Calculated properties

| Crystal | Symmetry | Theory | Result |
|---|---|---|---|
| RbLiO2 | No. 12 | r2SCAN | G-modulus 21 GPa; Young modulus 55 GPa |
| NaBiSn3(PO4)6 | No. 146 | r2SCAN+rVV10 | incompressibility 67 GPa |
| Mg2RhSb | No. 216 | r2SCAN | atomic volume 17.8 Å³ per atom |
| SrRhAsF | No. 129 | r2SCAN | G-modulus 35 GPa; Young modulus 92 GPa |
| Cs3Al2H3F6 | No. 176 | DD-RSH-CAM | computed band gap energy E_g from DD-RSH-CAM 7.93 eV |
| La4Y2O9 | No. 12 | r2SCAN | ρ 6.10 g/cm^3; E_compound − E_competing phases 19 meV per atom; cohesive energy per atom 7.02 eV per atom |
| Ti4CrC5 | No. 87 | r2SCAN | ρ 5.11 g/cm^3; E_compound − E_competing phases 41 meV per atom; cohesive energy per atom 6.77 eV per atom; Fermi-level density of states 0.27 per eV per atom |
| ZnBeS2 | No. 26 | HSE06 | atomic volume 17.0 Å³ per atom |
| PbBe4TiO7 | F-43m | r2SCAN | computed band gap E_g 3.06 eV |
| NaHfTa4Bi | No. 129 | r2SCAN+rVV10 | magnetization M 0.00 μB/atom |
| RbInTe2 | I4/mcm | r2SCAN+rVV10 | computed band gap E_g 1.41 eV |
| LaLuSe3 | No. 63 | the study of doping limits (r2SCAN+rVV10, against HSE06's band edges) | p-type doping limit above the VBM -0.72 eV; n-type doping limit below the CBM -1.40 eV |